We ran PBEsol on O4 Sc2 Zn1 (R3m) and found that its average electron effective mass is 0.80 m_e.
When O1 P1 Sc1 Zn1 (R-3m) is calculated with r²SCAN, the average electron effective mass is 1.04 m_e.
We ran LDA on Ag2 Br3 Cl2 Cs3 (I4/mmm) and found that its average electron effective mass is 0.33 m_e.
We ran LDA on Ga2 S2 Te1 (Cc) and found that its average electron effective mass is 0.23 m_e.
We ran r²SCAN on As2 Ba1 Hf1 O8 (C2/m) (remark: doubtful) and found that its average electron effective mass is 0.50 m_e.
When Ag2 Cl6 S1 (C2/m) is calculated with HLE17, the average electron effective mass is 1.16 m_e.
When Fr2 H4 Zn1 (I4/mmm) is calculated with SOGGA, the average electron effective mass is 0.29 m_e.
We ran vdW-DF2 on Al3 N7 Sc4 (R-3m) and found that its average electron effective mass is 0.38 m_e.
When Cs3 O2 S2 V1 (Imm2) is calculated with PBEsol, the average electron effective mass is 1.71 m_e.
We ran v2-sregTM on I6 Mg1 Pb2 (C2/m) and found that its average electron effective mass is 0.43 m_e.
We ran LDA on C2 Na1 Pt1 Rb1 (P3m1) and found that its average electron effective mass is 0.19 m_e.
We ran mBJ on As1 Na3 Se4 (I-43m) and found that its average electron effective mass is 0.62 m_e.
When Ga2 N6 Sc1 Y3 (P3m1) is calculated with PBEsol, the average electron effective mass is 0.20 m_e.
When Ir1 Rb1 S2 (R-3m) is calculated with HSE06, the average electron effective mass is 0.37 m_e.
When Ca1 N2 Si1 (I-42d) is calculated with LDA, the average electron effective mass is 1.38 m_e.
When F2 O6 P2 Zr1 (P-3m1) is calculated with LDA, the average electron effective mass is 0.96 m_e.